## Cs$_{2}$AuNbS$_{4}$ (Fddd, no. 70)
r²SCAN+rVV10 results
effective electron mass in the b direction: 2.0 m_0
electron effective mass along [001]: 2.0 m_0
electron effective mass along [100]: 2.1 m_0

## Cs$_{2}$Pb(CO$_{3}$)$_{2}$ (R$\bar{3}$m, no. 166)
DFT-r2SCAN results
C–O nearest-neighbor distance: 1.29 Å
Pb–O nearest-neighbor distance: 2.54 Å
Cs–O nearest-neighbor distance: 3.07 Å

## Y3Ga11 (Immm)
DFT-r2SCAN results
⟨q$_{Bader}$⟩(Y): 1.59 e
⟨q$_{Bader}$⟩(Ga): -0.43 e

## K$_{14}$ZnGe$_{16}$ (Pmn2$_{1}$, no. 31)
DFT-r2SCAN results
per-atom electron population of the occupied K(3p) states: 6.0
VBM-referenced center of mass of the occupied K 3p partial DOS: -14.81 eV
per-atom electron population of the occupied Zn(3d) states: 10
VBM-referenced center of mass of the occupied Zn 3d partial DOS: -7.24 eV
per-atom electron population of the occupied Ge(4s) states: 1.6
VBM-referenced center of mass of the occupied Ge 4s partial DOS: -7.04 eV

## Fr$_{3}$KTe$_{2}$O$_{8}$ (P$\bar{3}$m1, no. 164)
DFT-r2SCAN results
E$_{f}$: -1.50 eV atom⁻¹

## pyrochlore Nd$_{2}$Pt$_{2}$O$_{7}$
DFT-r2SCAN results
second-order elastic constant C$_{11}$: 299 GPa
second-order elastic constant C$_{12}$: 154 GPa
second-order elastic constant C$_{44}$: 102 GPa

## ZnInF$_{5}$ (C2/c, no. 15)
DFT-r2SCAN results
volume per atom: 13.5 Å³/atom

## Pd9InSb2 (P4/mmm)
DFT-r2SCAN results
Pd 4d contribution to N(E$_{F}$) in states per eV per Pd atom: 0.24
In 5s contribution to N(E$_{F}$) in states per eV per In atom: 0.027
In 5p contribution to N(E$_{F}$) in states per eV per In atom: 0.15
Sb 5s contribution to N(E$_{F}$) in states per eV per Sb atom: 0.029
Sb 5p contribution to N(E$_{F}$) in states per eV per Sb atom: 0.50

## Sc$_{2}$HfCo (Cmcm, no. 63)
DFT-r2SCAN results
size of the Hf NMR quadrupolar coupling C$_{Q}$: 1192 MHz
highest NQR transition frequency for Hf: 248 MHz
V$_{zz}$(Co): 8.11 ×10²¹ V/m²
electric field gradient asymmetry η at the cobalt nucleus: 0.92
size of the Co NMR quadrupolar coupling C$_{Q}$: 82.4 MHz
highest NQR transition frequency for Co: 16.0 MHz

## Ba₃AlBi₃ (Cmce)
r²SCAN+rVV10 results
energy offset between the first and second valence bands: 0.00 eV

## PrB$_{6}$ (Pm$\bar{3}$m, no. 221)
DFT-r2SCAN results
second-order elastic constant C$_{11}$: 483 GPa
second-order elastic constant C$_{12}$: 30.8 GPa
second-order elastic constant C$_{44}$: 81.4 GPa
lab value: C11 = 471 GPa (single crystal, 200 K, ultrasonic), C44 = 67 GPa (single crystal, 200 K, ultrasonic)

## Rb$_{2}$CeSb$_{2}$O$_{6}$ (C2/m, no. 12)
r²SCAN+rVV10 results
energy above the convex hull: 69 meV per atom
E$_{coh}$: 4.79 eV atom⁻¹
D$_{calc}$: 4.53 g cm⁻³
E$_{form}$ (SOC): -2.176 eV atom⁻¹